compound & case & theory & total spin population on the Ga atoms [electrons] & total spin population on the Mn atoms [electrons] & total spin population on the N atoms [electrons] & total spin population on the Zn atoms [electrons] \\
\hline
hexagonal gallium nitride & Mn–Zn defect pair (Mn_{Ga}–Zn_{Ga}), net charge -1, S = 2 spin state, roughly Cs-symmetric & PBEsol on HSE06 geometries & 0.15 & 3.55 & 0.29 & 0.00 \\